With ωB97X-D3(BJ), we obtain for gas-phase abstraction from Ta(CH3O)5 by atomic oxygen to form Ta(CH3O)4(HCHO) and OH a Hirshfeld stockholder charge on the first product's tantalum atom of 0.88 e, an O-H distance (new bond, second product) of 0.98 Å, a Mayer bond order of the new O-H bond in the second product of 0.99 and a q_Hirshfeld(O) in product 2 of -0.17 e.